Q: What does r2SCAN give for a Ga atom (bonded to 6 O; 3.98 Å from the defect) at interstitial H (charge -1; as H on metal; nearest metals Ga at 1.6 Å, Ga at 1.7 Å, Ga at 2.5 Å, Ga at 2.6 Å and Ga at 3.2 Å) in Ga₂O₃ with an amorphous structure (remark: such values missed their lab check; a learned potential made the glass; usually not the lowest form at this charge; the sign means little, as η is near 1)?
A: The quadrupole coupling C_Q of ⁷¹Ga is -9.8 MHz and the field-gradient asymmetry η is 0.97.

Task: estimate the LAK on r²SCAN geometries result for a Ga atom (bonded to 4 O; 2.47 Å from the defect) at interstitial H (charge -1; as a hydroxyl; nearest metals Ga at 2.5 Å, In at 2.6 Å, Zn at 2.8 Å, In at 3.0 Å and In at 3.1 Å) in InGaZnO₄ (amorphous, low density, 5.24 g/cm³) (remark: such values missed their lab check; a learned potential made the glass; metals trap two of the electrons, and in HSE06 such forms are almost never as stable as charge +1).
Answer: quadrupole coupling C_Q of ⁷¹Ga 9.1 MHz

Q: What does r2SCAN give for a Ga atom (bonded to 5 O; to 6 O without the defect; 4.00 Å from the defect) at an O vacancy holding one H (charge -1; as H on metal; the missing O was bonded to 4 In; nearest metals In at 1.9 Å, In at 2.4 Å, In at 2.7 Å, In at 2.9 Å and In at 3.5 Å) in amorphous InGaZnO_x (In/Ga/Zn molar ratio 2/1/1) (remark: such values missed their lab check; a learned potential made the glass; it may ionize in a larger cell; metals trap two of the electrons, and in HSE06 such forms are almost never as stable as charge +1; the sign means little, as η is near 1)?
A: The quadrupole coupling C_Q of ⁷¹Ga is -7.2 MHz and the field-gradient asymmetry η is 0.91.

Q: What does HSE06 on r²SCAN geometries give for a Ga atom (bonded to 4 O; 3.00 Å from the defect) at an O vacancy holding one H (charge +1; as H on metal; the missing O was bonded to 2 In and 2 Zn; nearest metals Zn at 1.8 Å, In at 2.2 Å, Zn at 2.6 Å, In at 3.1 Å and Ga at 3.1 Å) in amorphous In-Ga-Zn oxide (In:Ga:Zn = 3:1:1) (remark: such values missed their lab check; a learned potential made the glass)?
A: The quadrupole coupling C_Q of ⁷¹Ga is -18.3 MHz.

Task: estimate the HSE06 on r²SCAN geometries result for a Ga atom (bonded to 4 O; to 5 O without the defect; 2.69 Å from the defect) at interstitial H (charge -1; as a hydroxyl; nearest metals Ga at 2.4 Å, Ga at 2.7 Å, In at 2.7 Å, Ga at 2.9 Å and Ga at 3.6 Å) in amorphous In-Ga mixed oxide with a molar In-to-Ga ratio of 1:5 (remark: such values missed their lab check; a learned potential made the glass; metals trap two of the electrons, and in HSE06 such forms are almost never as stable as charge +1; includes a lasting rearrangement of the glass).
Answer: quadrupole coupling C_Q of ⁷¹Ga -24.3 MHz

Task: estimate the r²SCAN with semicore states result for a Ga atom (bonded to 5 O at 1.88 to 2.03 Å) in amorphous Ga-Zn mixed oxide with a molar Ga-to-Zn ratio of 2:1 (melt-quench model no. 2, without defects) (remark: such values missed their lab check; a learned potential made the glass).
Answer: quadrupole coupling C_Q of ⁷¹Ga -13.2 MHz

Task: estimate the LAK on r²SCAN geometries result for a Ga atom (bonded to 4 O; 3.84 Å from the defect) at an O vacancy holding one H (charge +1; as H on metal; the missing O was bonded to 1 Ga and 2 Zn; nearest metals Ga at 1.9 Å, Zn at 2.0 Å, Zn at 2.6 Å, Zn at 2.8 Å and Zn at 2.9 Å) in amorphous Ga-Zn mixed oxide with a molar Ga-to-Zn ratio of 1:5 (remark: such values missed their lab check; a learned potential made the glass; includes a lasting rearrangement of the glass).
Answer: quadrupole coupling C_Q of ⁷¹Ga 10.1 MHz

Task: estimate the LAK on r²SCAN geometries result for a Ga atom (bonded to 4 O at 1.79 to 1.87 Å) in amorphous InGaZnO_x (In/Ga/Zn molar ratio 4/2/3) (melt-quench model no. 4, without defects) (remark: such values missed their lab check; a learned potential made the glass).
Answer: quadrupole coupling C_Q of ⁷¹Ga 16.6 MHz

Task: estimate the r²SCAN with semicore states result for a Ga atom (bonded to 6 O at 1.91 to 2.16 Å) in amorphous InGaZnO_x (In/Ga/Zn molar ratio 1/4/1) (melt-quench model no. 1, without defects) (remark: such values missed their lab check; a learned potential made the glass).
Answer: quadrupole coupling C_Q of ⁷¹Ga -9.5 MHz

Task: estimate the HSE06 on r²SCAN geometries result for a Ga atom (bonded to 4 O; 3.19 Å from the defect) at an O vacancy holding one H (charge +1; as H on metal; the missing O was bonded to 2 In and 1 Zn; nearest metals In at 1.9 Å, Zn at 2.3 Å, In at 2.6 Å, Ga at 2.9 Å and Ga at 3.3 Å) in amorphous InGaZnO_x (In/Ga/Zn molar ratio 3/2/1) (remark: such values missed their lab check; a learned potential made the glass; includes a lasting rearrangement of the glass; the sign means little, as η is near 1).
Answer: quadrupole coupling C_Q of ⁷¹Ga -10.2 MHz

Q: What does LAK on r²SCAN geometries give for a Ga atom (bonded to 4 O; 2.44 Å from the defect) at interstitial H (charge +1; as a hydroxyl; nearest metals Ga at 2.4 Å, In at 2.5 Å, Ga at 2.6 Å, In at 2.7 Å and Ga at 2.8 Å) in amorphous In-Ga oxide (In:Ga = 1:2) (remark: such values missed their lab check; a learned potential made the glass)?
A: The quadrupole coupling C_Q of ⁷¹Ga is -7.9 MHz.

Task: estimate the LAK on r²SCAN geometries result for a Ga atom (neighbours O at 1.79, 1.84 and 1.86 Å; H at 1.65 Å; nearest metal Zn at 2.98 Å; 1.65 Å from the defect) at an O vacancy holding one H (charge +1; as H on metal; the missing O was bonded to 2 Ga and 1 Zn; nearest metals Ga at 1.8 Å, Zn at 1.9 Å, Zn at 2.5 Å, Ga at 3.2 Å and Zn at 3.6 Å) in amorphous Ga-Zn oxide (Ga:Zn = 1:2) (remark: such values missed their lab check; a learned potential made the glass; includes a lasting rearrangement of the glass).
Answer: quadrupole coupling C_Q of ⁷¹Ga -8.5 MHz and field-gradient asymmetry η 0.88

Q: What does LAK on r²SCAN geometries give for a Ga atom (bonded to 4 O; 3.51 Å from the defect) at an O vacancy holding two H (charge +2; as one H on metal and a hydroxyl; the missing O was bonded to 1 In and 2 Ga; nearest metals In at 1.8 Å, Ga at 1.8 Å, Ga at 2.7 Å, Ga at 2.9 Å and Ga at 3.5 Å) in amorphous In-Ga mixed oxide with a molar In-to-Ga ratio of 3:1 (remark: such values missed their lab check; a learned potential made the glass)?
A: The quadrupole coupling C_Q of ⁷¹Ga is -14.8 MHz.

Q: What does HSE06 on r²SCAN geometries give for a Ga atom (bonded to 4 O at 1.79 to 1.83 Å) in amorphous In-Ga mixed oxide with a molar In-to-Ga ratio of 1:1 (melt-quench model no. 2, without defects) (remark: such values missed their lab check; a learned potential made the glass)?
A: The quadrupole coupling C_Q of ⁷¹Ga is 12.9 MHz.

Task: estimate the r²SCAN with semicore states result for a Ga atom (bonded to 4 O at 1.81 to 1.89 Å) (the 3rd highest in coupling of 3 such) in amorphous In-Ga-Zn oxide (In:Ga:Zn = 1:2:1) (defect-free, quenched sample 4) (remark: such values missed their lab check; a learned potential made the glass).
Answer: quadrupole coupling C_Q of ⁷¹Ga -16.1 MHz

Task: estimate the HSE06 on r²SCAN geometries result for a Ga atom (bonded to 5 O; 3.56 Å from the defect) at an O vacancy (charge +2; the missing O was bonded to 1 In and 2 Ga; nearest metals In at 2.1 Å, Ga at 2.3 Å, Ga at 2.5 Å, Ga at 2.6 Å and Ga at 3.5 Å) in amorphous InGaZnO_x (In/Ga/Zn molar ratio 2/3/1) (remark: such values missed their lab check; a learned potential made the glass).
Answer: quadrupole coupling C_Q of ⁷¹Ga 14.9 MHz

Task: estimate the r2SCAN result for a Ga atom (bonded to 4 O; 2.59 Å from the defect) at interstitial H (charge +1; as a hydroxyl; nearest metals Ga at 2.3 Å, Ga at 2.4 Å, Ga at 2.6 Å, Zn at 2.7 Å and In at 2.7 Å) in amorphous InGaZnO_x (In/Ga/Zn molar ratio 2/2/1) (remark: such values missed their lab check; a learned potential made the glass).
Answer: quadrupole coupling C_Q of ⁷¹Ga -14.9 MHz and field-gradient asymmetry η 0.63

Task: estimate the HSE06 on r²SCAN geometries result for a Ga atom (bonded to 4 O; 3.22 Å from the defect) at interstitial H (charge -1; as a hydroxyl; nearest metals Zn at 2.4 Å, Zn at 2.4 Å, Zn at 2.6 Å, In at 2.9 Å and In at 3.0 Å) in amorphous InGaZnO_x (In/Ga/Zn molar ratio 2/1/2) (remark: such values missed their lab check; a learned potential made the glass; it may ionize in a larger cell; metals trap two of the electrons, and in HSE06 such forms are almost never as stable as charge +1; includes a lasting rearrangement of the glass).
Answer: quadrupole coupling C_Q of ⁷¹Ga -22.2 MHz

Q: What does LAK on r²SCAN geometries give for a Ga atom (bonded to 4 O; to 5 O without the defect; 3.54 Å from the defect) at an O vacancy (charge +2; the missing O was bonded to 2 In and 1 Ga; nearest metals Ga at 1.8 Å, In at 2.5 Å, In at 2.6 Å, In at 2.9 Å and In at 3.4 Å) in amorphous In-Ga mixed oxide with a molar In-to-Ga ratio of 2:1 (remark: such values missed their lab check; a learned potential made the glass; includes a lasting rearrangement of the glass)?
A: The quadrupole coupling C_Q of ⁷¹Ga is 18.5 MHz.

Q: What does HSE06 on r²SCAN geometries give for a Ga atom (bonded to 4 O at 1.83 to 1.89 Å) (the higher in coupling of 2 such) in amorphous InGaZnO_x (In/Ga/Zn molar ratio 1/1/2) (melt-quench model no. 4, without defects) (remark: such values missed their lab check; a learned potential made the glass)?
A: The quadrupole coupling C_Q of ⁷¹Ga is 14.2 MHz.

Task: estimate the LAK on r²SCAN geometries result for a Ga atom (bonded to 5 O; 3.87 Å from the defect) at interstitial H (charge +1; as a hydroxyl; nearest metals Zn at 2.4 Å, Zn at 2.5 Å, Ga at 2.6 Å, Zn at 2.7 Å and In at 2.7 Å) in amorphous InGaZnO_x (In/Ga/Zn molar ratio 1/3/2) (remark: such values missed their lab check; a learned potential made the glass).
Answer: quadrupole coupling C_Q of ⁷¹Ga -19.8 MHz

Q: What does LAK on r²SCAN geometries give for a Ga atom (bonded to 5 O; 2.50 Å from the defect) at an O vacancy (charge +2; the missing O was bonded to 3 In and 1 Ga; nearest metals In at 2.3 Å, In at 2.3 Å, Ga at 2.5 Å, In at 2.6 Å and In at 3.4 Å) in amorphous InGaZnO_x (In/Ga/Zn molar ratio 5/1/3) (remark: such values missed their lab check; a learned potential made the glass)?
A: The quadrupole coupling C_Q of ⁷¹Ga is 18.6 MHz.